LiGa(SO4)2 [C2/m] was studied in r2SCAN meta-GGA, where its electron mass (along b) equals 0.43 m_e, its electron mass (at 17° from a) equals 1.1 m_e and its electron mass (at 17° from the normal to the ab plane) equals 1.4 m_e. Rb2KUSe4 [P2/m] was studied in r²SCAN+rVV10, where its electron mass (along b) equals 3.0 m_e and its electron mass (along [101]) equals 34 m_e.